Calculated properties

monoclinic OsBa2HO6 (space group Cm), V(O)^{0} (site 1 of 5), 30 atoms per supercell, pure elements as reference by PBEsol (remark: not the ground state) → formation energy 3.44 eV
2H-SnS2 (space group P-3m1), sheet, 5 layers by PBEsol+D3(BJ) → ionization energy 6.70 eV; vs lab value: SnS2 (P-3m1): ionisation energy = 6.54 eV
tetragonal CuAu2Sc3 (space group P4/mmm), (110) face, 7.0 Å thin film by HSE12s → density of states within about 0.2 eV of the Fermi level 0.656 states/eV per atom
tetragonal MgNaSb (space group P4/nmm) by r2SCAN → calculated widest gap near the Fermi level 1.490 eV, calculated gap between filled and empty levels 1.490 eV